With SCAN+rVV10, we obtain for monoclinic CoGe (C2/m) an electronic density of states near the Fermi level (within about 0.4 eV) of 0.585 states/eV per atom.
With PET-MAD-S 1.6 (machine-learned potential), we obtain for NbTaMg2Ca2N6 (C2) (1:1 superlattice) a Debye temperature from elastic wave velocities of 488.8 K.
With MACE-MPA-0 (machine-learned potential), we obtain for Pd2Pt2W (C2/m) a bulk modulus K of 259 GPa.
Calculations on ZnPdO2 (R-3m) with GGA-PBEsol yield a volume of 11.4 A^3/atom.
With GGA-PBEsol, we obtain for GaPdNiSrSi (P4/nmm) (1:1 superlattice) an electronic density of states near the Fermi level (within about 0.4 eV) of 0.572 states/eV per atom.
With HSE06 hybrid DFT, we obtain for Al2IrCo (P4/mmm) (2:2 superlattice) a theoretical VBM–CBM gap of 0.00 eV.
Calculations on Ga2SSe2 (I41md) with DFT-LDA yield a theoretical VBM–CBM gap of 1.56 eV.
With PET-OMAD-S (machine-learned potential), we obtain for Pb2AuPdY4 (Pm) (1:1 superlattice) a polycrystalline shear modulus in the Voigt-Reuss-Hill approximation of 29.65 GPa, a Hill Young's modulus EH of 77.84 GPa, a Γ-point frequency of the computational cell's topmost phonon branch of 161.4 cm^-1, a Poisson's ratio νH in the Hill approximation of 0.313, a longitudinal sound speed in the polycrystalline material of 3.511 km s⁻¹ and a polycrystalline transverse sound velocity of 1.833 km s⁻¹.
Calculations on KBiSTe (P21/m) with GGA-PBEsol yield an average distance from Bi to its 6 nearest neighbors of 2.989 angstrom.
Calculations on Al6RuFeLa2 (P4/mmm) (1:1 superlattice) with MACE-MPA-0 (machine-learned potential) yield an enthalpy of formation of -0.46 eV atom⁻¹.
With PET-OMAD-S (machine-learned potential), we obtain for Al2AgS3Br (Cm) an enthalpy of formation of -0.90 eV atom⁻¹.
With HSE06 hybrid DFT, we obtain for ZnMgSe2 (Cmmm) (1:1 superlattice) an enthalpy of formation of -1.10 eV atom⁻¹.
With HSE06+D3, we obtain for a 2D form of ZrSeHI (180°-twisted bilayer, Se-on-H stacking) a theoretical minimum vertical band gap of 1.003 eV and a bilayer E_bind per unit area of 0.237 J/m^2.
With r2SCAN meta-GGA, we obtain for tetrataenite (FeNi) an enthalpy of formation of -0.10 eV atom⁻¹.
Calculations on Y3PSbAs (P4/mmm) (1:1 superlattice) with DFT-LDA (remark: doubtful: the k-mesh, or the interpolation on it, may be too coarse) yield an electronic density of states near the Fermi level (within about 0.4 eV) of 0.130 states/eV per atom.
With HSE06+BSE, we obtain for LiBS2 (I-42d) a reflectivity at 589 nm of 18.00 % and a refractive index n (λ = 589 nm) of 2.474.